Q: What does r2SCAN, with independent particles give for AsInSn<sub>3</sub> (space group #44)?
A: The Im(ñ) of the film at 365 nm is 2.64 and the real part of the film's complex refractive index at 365 nm is 3.61.

Task: estimate the r2SCAN, with independent particles result for Be<sub>4</sub>O<sub>7</sub>Sb (space group #216).
Answer: Im(ñ) of the film at 365 nm 0.03 and real part of the film's complex refractive index at 365 nm 1.55

Task: estimate the r2SCAN with the gap of HSE06, with independent particles result for CaMg2Sb2 (space group P-3m1).
Answer: Im(ñ) of the film at 365 nm 2.40 and real part of the film's complex refractive index at 365 nm 4.33

Q: What does r2SCAN+rVV10, with independent particles give for SeTe<sub>3</sub> (space group #12)?
A: The Im(ñ) of the film at 365 nm is 3.08 and the real part of the film's complex refractive index at 365 nm is 0.29.

Task: estimate the r2SCAN, with independent particles result for RhScSe (space group #216).
Answer: Im(ñ) of the film at 365 nm 1.61 and real part of the film's complex refractive index at 365 nm 3.39

Task: estimate the r2SCAN, with independent particles result for Er1 Ru4 Ta1 Zr2 (space group P4/mmm, tetragonal).
Answer: Im(ñ) of the film at 365 nm 2.88 and real part of the film's complex refractive index at 365 nm 3.51

Q: What does r2SCAN, with independent particles give for Hf3Ge (space group P42/n)?
A: The Im(ñ) of the film at 365 nm is 2.20 and the real part of the film's complex refractive index at 365 nm is 2.55.

Q: What does r2SCAN, with independent particles give for As<sub>4</sub>Ba<sub>2</sub>Fe<sub>2</sub>OTi<sub>2</sub> (space group #139)?
A: The Im(ñ) of the film at 365 nm is 1.81 and the real part of the film's complex refractive index at 365 nm is 2.60.

Q: What does r2SCAN with the gap of HSE06, with independent particles give for Ir<sub>2</sub>MgSb<sub>2</sub>Sc<sub>2</sub> (space group #115)?
A: The Im(ñ) of the film at 365 nm is 2.15 and the real part of the film's complex refractive index at 365 nm is 3.74.

Task: estimate the r2SCAN, with independent particles result for B<sub>2</sub>MnW (space group #38).
Answer: Im(ñ) of the film at 365 nm 2.28 and real part of the film's complex refractive index at 365 nm 2.56

Task: estimate the r2SCAN, with independent particles result for Hf<sub>4</sub>Sb<sub>5</sub>Te<sub>3</sub> (space group #25).
Answer: Im(ñ) of the film at 365 nm 2.52 and real part of the film's complex refractive index at 365 nm 3.27

Task: estimate the r2SCAN with the gap of HSE06, with independent particles result for Al<sub>3</sub>Be<sub>16</sub>Co<sub>3</sub>RuSi (space group #160).
Answer: Im(ñ) of the film at 365 nm 2.37 and real part of the film's complex refractive index at 365 nm 4.02

Q: What does r2SCAN+rVV10 with the gap of HSE06, with independent particles give for AlGe<sub>4</sub>In<sub>7</sub>Li<sub>4</sub>Sb<sub>4</sub> (space group #156)?
A: The Im(ñ) of the film at 365 nm is 3.22 and the real part of the film's complex refractive index at 365 nm is 3.42.

Task: estimate the r2SCAN with the gap of HSE06, with independent particles result for HfTiO<sub>4</sub> (hafnium titanate) (space group #14).
Answer: Im(ñ) of the film at 365 nm 0.00 and real part of the film's complex refractive index at 365 nm 2.48

Q: What does r2SCAN, with independent particles give for Y8P3S4 (space group C2/m)?
A: The Im(ñ) of the film at 365 nm is 1.23 and the real part of the film's complex refractive index at 365 nm is 2.33.

Task: estimate the r2SCAN+rVV10, with independent particles result for Ir<sub>2</sub>Re (space group #194).
Answer: Im(ñ) of the film at 365 nm 4.30 and real part of the film's complex refractive index at 365 nm 3.28

Task: estimate the r2SCAN+D4, with independent particles result for MoW<sub>6</sub> (space group #166).
Answer: Im(ñ) of the film at 365 nm 2.98 and real part of the film's complex refractive index at 365 nm 3.40

Task: estimate the r2SCAN with the gap of HSE06, with independent particles result for Al<sub>2</sub>Ca<sub>3</sub>Sb<sub>4</sub> (space group #15).
Answer: Im(ñ) of the film at 365 nm 2.27 and real part of the film's complex refractive index at 365 nm 3.82

Task: estimate the r2SCAN, with independent particles result for CCa<sub>4</sub>OPb<sub>2</sub>Sc<sub>2</sub> (space group #123).
Answer: Im(ñ) of the film at 365 nm 2.46 and real part of the film's complex refractive index at 365 nm 2.80

Task: estimate the r2SCAN with the gap of HSE06, with independent particles result for CoMnSi<sub>4</sub> (space group #142).
Answer: Im(ñ) of the film at 365 nm 2.35 and real part of the film's complex refractive index at 365 nm 3.84

Task: estimate the r2SCAN+U with the gap of HSE06, with independent particles result for CuO<sub>2</sub>Pt (space group #53).
Answer: Im(ñ) of the film at 365 nm 1.21 and real part of the film's complex refractive index at 365 nm 2.73

Task: estimate the r2SCAN, with independent particles result for Os<sub>2</sub>SiTi (space group #225).
Answer: Im(ñ) of the film at 365 nm 3.59 and real part of the film's complex refractive index at 365 nm 5.14

Q: What does r2SCAN with the gap of HSE06, with independent particles give for Lu3BiIn4Te6Se2 (space group R-3m)?
A: The Im(ñ) of the film at 365 nm is 2.17 and the real part of the film's complex refractive index at 365 nm is 3.63.

Task: estimate the r2SCAN, with independent particles result for Al<sub>4</sub>RhSi<sub>2</sub>Sr (space group #166).
Answer: Im(ñ) of the film at 365 nm 2.50 and real part of the film's complex refractive index at 365 nm 2.45